Calculated properties

acid ionization [VO(OH)₂(H₂O)₂](aq) ⇌ H⁺(aq) + [VO(OH)₃(H₂O)]⁻(aq) by PBE0-D3(BJ)/SMD//B3LYP-D4 with 12 explicit outer waters (remark: the same calculation in ωB97M-V/SMD missed its lab check; the method's mean absolute error on like measurements is 2.2 log units) → −log K_a at 25 °C 6.2
orthorhombic Cu₃Al (Pmmn, orthorhombic), Al_Cu-V_Cu pair, cell chosen so that a < b by r2SCAN + transition-state theory with r2SCAN vibrations (remark: this method missed its lab check on diffusion in compounds; a lower path may exist) → log10 D_d ∥ a (defect diffusivity in cm²/s, T = 300 °C) -10.7